{"formula": "Pt-Cu compound PtCu3", "sg": "Pm-3m", "xc": "rev-vdW-DF2", "electronic density of states near the Fermi level (within about 0.4 eV) [states/eV per atom]": 0.493}
{"formula": "L12 CrNi3", "case": "Mn_Cr, substitution level 1/8", "xc": "DFT (PBEsol)", "electronic density of states near the Fermi level (within about 0.4 eV) [states/eV per atom]": 1.162, "spin polarization near the Fermi level [%]": 61.20, "total spin magnetic moment of the cell [μB]": 17.96, "largest local magnetic moment (spin contribution) [μB]": 3.269}
{"formula": "SrCu2Al3", "sg": "Cmcm", "case": "neutral Cu-on-Al antisite (8-fold site), 24-atom cell", "xc": "hybrid DFT (HSE06)", "electronic density of states near the Fermi level (within about 0.4 eV) [states/eV per atom]": 0.270}
{"formula": "Mg-Ga compound Mg2Ga5", "sg": "I4/mmm", "case": "V_Mg^0, 28-atom simulation cell", "xc": "optPBE-vdW", "electronic density of states near the Fermi level (within about 0.4 eV) [states/eV per atom]": 0.316}
{"formula": "tantalum niobium chromium nitride TaNb2CrN2", "sg": "P4/nmm", "case": "Mn_Cr, substitution level 1/8", "xc": "DFT (PBEsol)", "electronic density of states near the Fermi level (within about 0.4 eV) [states/eV per atom]": 0.556}
{"formula": "HfPd2In", "sg": "P4/mmm", "case": "neutral In-on-Pd antisite, 32-atom cell", "xc": "DFT (PBEsol)", "electronic density of states near the Fermi level (within about 0.4 eV) [states/eV per atom]": 0.443}
{"formula": "titanium tantalum niobium germanide Ti3TaNb2Ge4", "sg": "Amm2", "xc": "DFT (r2SCAN)", "electronic density of states near the Fermi level (within about 0.4 eV) [states/eV per atom]": 0.398, "enthalpy of mixing ΔH_mix from the Amm2 end members Ti3Ta3Ge4 and Ti3Nb3Ge4 [meV atom⁻¹]": 7.042}
{"formula": "Zr5Si3N", "sg": "P-31m", "xc": "GAM", "electronic density of states near the Fermi level (within about 0.4 eV) [states/eV per atom]": 0.435}
{"formula": "CuGeAsS", "sg": "R3m", "case": "Ga_Ge, substitution level 1/13", "xc": "DFT (PBEsol)", "electronic density of states near the Fermi level (within about 0.4 eV) [states/eV per atom]": 0.149}
{"formula": "filled skutterudite SrPt4Ge12", "case": "Au_Pt, dopant: Au, 25%", "xc": "LDA (VWN)", "remark": "doubtful: the average over energy may be far from the value at the Fermi level itself, and can even change the other way", "electronic density of states near the Fermi level (within about 0.4 eV) [states/eV per atom]": 0.449}
{"formula": "Rh-Pt-Ga compound RhPtGa4", "sg": "P4/mmm", "case": "Al_Ga, substitution level 1/16", "xc": "DFT (LDA)", "electronic density of states near the Fermi level (within about 0.4 eV) [states/eV per atom]": 0.447}
{"formula": "ZrPd6Au2", "sg": "C2/m", "case": "neutral Pd vacancy (next to 3 Au and 9 Pd), 36-atom cell", "xc": "hybrid DFT (HSE06)", "electronic density of states near the Fermi level (within about 0.4 eV) [states/eV per atom]": 0.317}
{"formula": "Sr-Mg-Al compound Sr4Mg3Al", "sg": "P4/mmm", "xc": "DFT (PBEsol)", "electronic density of states near the Fermi level (within about 0.4 eV) [states/eV per atom]": 0.778}
{"formula": "niobium silver tin carbide Nb4AgSnC2", "sg": "P-6m2", "case": "Ag_Sn^0, 32-atom simulation cell", "xc": "DFT (PBEsol)", "electronic density of states near the Fermi level (within about 0.4 eV) [states/eV per atom]": 0.497}
{"formula": "Nb4BSi", "sg": "P4/mcc", "xc": "DFT (r2SCAN)", "electronic density of states near the Fermi level (within about 0.4 eV) [states/eV per atom]": 0.457}
{"formula": "Al8C3N4", "sg": "R-3m", "case": "F substituting for N (site 2 of 2), 1 in 12", "xc": "DFT (r2SCAN)", "electronic density of states near the Fermi level (within about 0.4 eV) [states/eV per atom]": 0.079}
{"formula": "Sc-Ru-Zn compound Sc2RuZn4", "sg": "P4/nmm", "case": "Zr_Sc (10-fold site), substitution level 1/8", "xc": "rVV10", "electronic density of states near the Fermi level (within about 0.4 eV) [states/eV per atom]": 0.340}
{"formula": "niobium molybdenum nitride Nb3MoN4", "sg": "P-6m2", "case": "B_N (next to 6 Nb), substitution level 1/16", "xc": "r2SCAN+SOC", "electronic density of states near the Fermi level (within about 0.4 eV) [states/eV per atom]": 0.342}
{"formula": "ordered Nb3Se0.5S1.5", "sg": "Amm2", "xc": "r2SCAN+D3(BJ)", "electronic density of states near the Fermi level (within about 0.4 eV) [states/eV per atom]": 0.520, "enthalpy of mixing ΔH_mix from the I4/mmm end members Nb3Se2 and Nb3S2 [meV atom⁻¹]": 4.446}
{"formula": "Cu2MnGeTe4", "sg": "Fmm2", "xc": "DFT (r2SCAN)", "electronic density of states near the Fermi level (within about 0.4 eV) [states/eV per atom]": 0.147, "spin polarization near the Fermi level [%]": -12.36, "largest local magnetic moment (spin contribution) [μB]": 4.331}
{"formula": "bismuth ruthenium oxide BiRu3O6", "sg": "R3", "case": "V_O^0 (4-fold site), 30-atom simulation cell", "xc": "OFR2", "electronic density of states near the Fermi level (within about 0.4 eV) [states/eV per atom]": 0.653}
{"formula": "Mg-Y-Ir-Au compound Mg3Y3Ir2Au", "sg": "P-62m", "xc": "optB88-vdW", "electronic density of states near the Fermi level (within about 0.4 eV) [states/eV per atom]": 0.625}
{"formula": "Sr-Zn-Ga compound Sr4Zn3Ga", "sg": "Pmm2", "case": "V_Sr^0 (next to 2 Ga and 5 Zn), 32-atom simulation cell", "xc": "BEEF-vdW", "electronic density of states near the Fermi level (within about 0.4 eV) [states/eV per atom]": 0.813}
{"formula": "In-Sn compound In3Sn", "sg": "P4/mmm", "xc": "OFR2", "remark": "doubtful", "electronic density of states near the Fermi level (within about 0.4 eV) [states/eV per atom]": 0.478}